Computed values

HSE06 predicts that the N_{i} defect in monoclinic ZrO2 (P21/c) (charge 0, spin 1/2, about C1 symmetry, nucleus: Zr with 7 O at 2.08 to 2.32 Å and 1 N at 2.22 Å, 2.22 Å from the atom with the most spin) (remark: this charge is never the stable one; the isotropic part lacks core polarization) has a ⁹¹Zr anisotropic hyperfine coupling constant b (A∥ = a + 2b) of -0.20 MHz.